Computed values

formula & symmetry & method & result \\
\hline
Sc$_2$SnSe & R$\bar{3}$m & DFT-PBEsol & elastic constant C13 76.37 GPa; elastic constant C33 113.4 GPa; elastic constant C44 46.59 GPa; Poisson's ratio (Hill average) 0.389; longitudinal speed of sound in a polycrystal 4.324 km/s; transverse speed of sound in a polycrystal 1.841 km/s \\
LaYCdZn & P4mm & LAK & volume 28.0 Å³ per atom \\